{"formula": "Al4Hf2NbC6", "sg": "R-3m", "case": "Pb substituting for Al (4-fold site), 1 in 16", "xc": "HSE06", "electronic density of states near the Fermi level (within about 0.4 eV) [states/eV per atom]": 0.095}
{"formula": "Zr3Re8Al", "sg": "P3m1, No. 156", "xc": "OFR2", "electronic density of states near the Fermi level (within about 0.4 eV) [states/eV per atom]": 0.750}
{"formula": "Sb3Se4", "sg": "R-3m", "xc": "rev-vdW-DF2", "electronic density of states near the Fermi level (within about 0.4 eV) [states/eV per atom]": 0.375}
{"formula": "In2SnBi2", "sg": "C2/m, No. 12", "case": "Mg_{In} (2-fold site), 1 out of 12", "xc": "PBEsol", "remark": "doubtful", "electronic density of states near the Fermi level (within about 0.4 eV) [states/eV per atom]": 0.460}
{"formula": "MgYCu", "sg": "C2/m", "case": "Ag substituting for Mg, 1 in 12", "xc": "PBEsol", "electronic density of states near the Fermi level (within about 0.4 eV) [states/eV per atom]": 0.716}
{"formula": "Hf4CoBi2", "sg": "I4/mcm, No. 140", "xc": "vdW-DF3-opt2", "electronic density of states near the Fermi level (within about 0.4 eV) [states/eV per atom]": 0.784}
{"formula": "Ti5Al2C2N", "sg": "R-3m, No. 166", "case": "neutral V_{N}, calculated in a cell of 40 atoms", "xc": "r²SCAN+D3(BJ)-ATM", "electronic density of states near the Fermi level (within about 0.4 eV) [states/eV per atom]": 0.434}
{"formula": "Ba3Ga2Al3", "sg": "P63/mmc, No. 194", "case": "K_{Ba} (14-fold site), 1 out of 12", "xc": "HSE06", "electronic density of states near the Fermi level (within about 0.4 eV) [states/eV per atom]": 0.371}
{"formula": "SrAu2Ga2", "sg": "P4/nmm", "case": "neutral Au vacancy (4-fold site), 30-atom cell", "xc": "r²SCAN+SOC", "electronic density of states near the Fermi level (within about 0.4 eV) [states/eV per atom]": 0.435}
{"formula": "pyrochlore Y2V2O7", "case": "Mg_{V}, 1 out of 8", "xc": "r²SCAN", "electronic density of states near the Fermi level (within about 0.4 eV) [states/eV per atom]": 0.189, "spin polarization near the Fermi level [%]": 99.79, "net spin magnetisation per cell [Bohr magnetons]": 5, "largest single-site spin moment (m_max) [Bohr magnetons]": 0.835}
{"formula": "Sr2AgCu3P4", "sg": "P-4m2", "xc": "HSE06", "electronic density of states near the Fermi level (within about 0.4 eV) [states/eV per atom]": 0.279}
{"formula": "Ti2Ru3Ga", "sg": "P-3m1", "xc": "r²SCAN", "electronic density of states near the Fermi level (within about 0.4 eV) [states/eV per atom]": 0.548}